r2SCAN+rVV10 gives H-passivated Ge(111) (one H per top Ge atom) in which 7.2 H/nm² have been swapped for I (1.25 nm² cell) a mean Bader charge before the modification (surface Ge bonded to 1 I of the added atoms) of 0.31 e, a mean Bader charge after the modification (surface Ge bonded to 1 I of the added atoms) of 0.28 e, a mean length of the intact back bonds to Ge before the modification (surface Ge bonded to 1 I of the added atoms) of 2.438 Å and a mean length of the intact back bonds to Ge after the modification (surface Ge bonded to 1 I of the added atoms) of 2.440 Å.